Calculations on triclinic C23H11F5O2S2 (P-1) with rVV10 (remark: without LO-TO splitting) yield a highest phonon wavenumber at q = 0 (without LO–TO splitting) of 3180 cm⁻¹. Calculations on orthorhombic IrSeBr (Pmmn) (pressure: 1 GPa) with r2SCAN+D3(BJ) yield a unit-cell parameter a of 3.700 Å, a lattice parameter b of 4.864 Å, a c-axis lattice parameter of 7.507 Å, a calculated density of 8.631 g/cc, an average nearest-neighbor distance of 2.476 Å and a minimum distance from Se to its nearest neighbors of 2.444 Å.